Calculations on MnFe2Ga (P4/mmm) with optB86b-vdW+SOC yield an electronic density of states near the Fermi level (within about 0.2 eV) of 0.863 states/eV per atom, a maximum spin magnetic moment on a single atom of 2.091 Bohr magnetons and a maximum on-site orbital magnetic moment (absolute value) of 0.056 Bohr magnetons.

Calculations on HgPbZnCdS4 (Cm) with r²SCAN yield a directionally averaged hole effective mass (harmonic mean) of 1.179 m₀.

Calculations on cadmium metagermanate perovskite with MACE-MPA-0 (machine-learned potential) yield a formation energy from the elements of -1.49 eV per atom.

Calculations on Cd4BeS5 (I-4m2) with r²SCAN yield a K0 of 66 GPa.

With GGA-PBEsol, we obtain for delafossite ScCuO2 (R-3m) ((11-20) biaxial strain, ε = +3%) a strain energy per atom of 22.32 meV per atom and an average in-plane normal stress (+ tensile, − compressive) of 9.393 GPa.

With HSE, we obtain for Pd6Te5S (R32) a formation energy from the elements of -0.40 eV per atom.

Calculations on YCo (Cmcm) (-3% uniaxial strain along [100]) with TPSS yield an electronic density of states near the Fermi level (within about 0.2 eV) of 0.991 states/eV per atom and a mean Fermi velocity ⟨vF⟩ of 1.710 10⁵ m/s.

With OFR2, we obtain for Ba5Pt2Sn (I4/mcm) (remark: doubtful: it includes the strain energy of another functional's geometry) a formation energy from the elements of -0.71 eV per atom.